Computed values

When a surface Ru atom (bonded to 9 Ru, and to Cl of the adsorbate; 1.2 Å below the adsorbate-free surface's top heavy atom) beside intact adsorbed AlCl3 on 0.25 ML O(hcp)/Ru(0001)-(2×2) (coverage = 0.99/nm2) is calculated with r2SCAN ΔSCF on r2SCAN+rVV10 geometries (remark: its lab check passed, but had no case like this), the Fermi-referenced Ru 3d5/2 XPS binding energy calibrated to a single measured peak is 279.66 eV, the ΔBE(Ru 3d5/2) vs. the substrate peak is -0.34 eV, the Ru 3d5/2 CLS in the initial-state approximation, relative to the substrate peak is -0.31 eV and the final-state contribution to the Ru 3d5/2 core-level shift relative to the substrate peak is -0.03 eV.